wolframite-type MgWO4 (P2/c), Ag substituting for Mg, 1 in 4 | DD-RSH-CAM | theoretical ε(lowest unoccupied) − ε(highest occupied) 3.300 eV | M_tot per cell 1 μ_B | maximum local spin moment 0.664 μ_B
Ga2In5P2As5 (Cm) | LDA | theoretical ε(lowest unoccupied) − ε(highest occupied) 0.000 eV